formula & system & method & strain energy [meV per atom] & average in-plane normal stress (+ tensile, − compressive) [GPa] \\
\hline
monoclinic sodium hydroxide & ε_biax = +2.25% in the (010) plane & PBEsol & 1.649 & 1.418 \\